First-principles data

formula & system & functional & remark & thermodynamic energy threshold E$_{thr}$ at 0 K [eV] \\
\hline
gas-phase dissociative ionization e⁻ + SiF3(NHMe) → SiF3⁺ + NHMe + 2 e⁻ & - & B2GP-PLYP-D3(BJ)//ωB97X-D3(BJ) & not checked against measurements & 13.87 \\
the gas-phase dissociative ionization e⁻ + Me2NNH2 → CH3N(CH2)NH2 + H⁺ + 2 e⁻ & parent molecule: 1,1-dimethylhydrazine & B2GP-PLYP-D3(BJ)//ωB97X-D3(BJ) & this method's mean absolute error is over its lab check's limit & 17.42 \\
gas-phase dissociative electron attachment e⁻ + W(NtBu)2 → W(NtBu)⁻ + NtBu & - & B2GP-PLYP-D3(BJ)//ωB97X-D3(BJ) & not checked against measurements & 5.26 \\
the gas-phase dissociative electron attachment e⁻ + SiH2(NCO) → SiH(NCO) + H⁻ & - & PBE0-D3(BJ)//ωB97X-D3(BJ) & not checked against measurements & 2.02 \\